Simulation summary

* calcium rhodium gallium phosphide CaRh2GaP (space group #107): DFT-r2SCAN Vzz(Ca) -2.19 ×10²¹ V/m², Ca-site field-gradient asymmetry parameter 0.00, unsigned quadrupole coupling constant (QCC) of Ca 2.16 MHz, position of the highest-frequency peak in the calcium NQR spectrum 0.464 MHz, Vzz(Rh) -0.74 ×10²¹ V/m², Rh-site field-gradient asymmetry parameter 0.54
* Ca-Y-Ga compound CaYGa4 (space group #191): DFT-r2SCAN Vzz(Ca) -0.02 ×10²¹ V/m², Vzz(Y) 2.46 ×10²¹ V/m², Y-site field-gradient asymmetry parameter 0.00, Vzz(Ga) 2.54 ×10²¹ V/m², Ga-site field-gradient asymmetry parameter 0.00, unsigned quadrupole coupling constant (QCC) of Ga 10.5 MHz
* KSb2(PO4)(SO4)2 (space group P-1): DFT-r2SCAN Vzz(K) 1.00 ×10²¹ V/m², K-site field-gradient asymmetry parameter 0.19, unsigned quadrupole coupling constant (QCC) of K 1.46 MHz, position of the highest-frequency peak in the potassium NQR spectrum 0.733 MHz, Vzz(P) -0.26 ×10²¹ V/m², P-site field-gradient asymmetry parameter 0.35
* sodium manganese vanadium selenide Na2MnV2Se6 (space group #12): DFT-r2SCAN Vzz(Na) -0.55 ×10²¹ V/m², Na-site field-gradient asymmetry parameter 0.38, unsigned quadrupole coupling constant (QCC) of Na 1.38 MHz, position of the highest-frequency peak in the sodium NQR spectrum 0.706 MHz, Vzz(Mn) 2.92 ×10²¹ V/m², Mn-site field-gradient asymmetry parameter 0.62
* Sc4GaCSb (space group #63): DFT-r2SCAN Vzz(Ga) -2.35 ×10²¹ V/m², Ga-site field-gradient asymmetry parameter 0.07, unsigned quadrupole coupling constant (QCC) of Ga 9.71 MHz, position of the highest-frequency peak in the gallium NQR spectrum 4.86 MHz, Vzz(C) 0.82 ×10²¹ V/m², C-site field-gradient asymmetry parameter 0.12
* ZnInGaTe3S (space group #1): r2SCAN+rVV10 Vzz(S) -9.55 ×10²¹ V/m², S-site field-gradient asymmetry parameter 0.47, unsigned quadrupole coupling constant (QCC) of S 16.0 MHz, position of the highest-frequency peak in the sulfur NQR spectrum 8.31 MHz
* rubidium thallium neptunium fluoride RbTlNpF6 (space group #163): r2SCAN+U Vzz(Rb) 3.40 ×10²¹ V/m², Rb-site field-gradient asymmetry parameter 0.00, unsigned quadrupole coupling constant (QCC) of Rb 11.0 MHz, position of the highest-frequency peak in the rubidium NQR spectrum 5.48 MHz, Vzz(Tl) 9.82 ×10²¹ V/m², Tl-site field-gradient asymmetry parameter 0.00
* sodium terbium sulfide NaTbS2 (space group #166): DFT-r2SCAN Vzz(Na) -0.124 ×10²¹ V/m², Na-site field-gradient asymmetry parameter 0.00, unsigned quadrupole coupling constant (QCC) of Na 0.311 MHz, position of the highest-frequency peak in the sodium NQR spectrum 0.155 MHz, Vzz(S) -0.023 ×10²¹ V/m², S-site field-gradient asymmetry parameter 0.00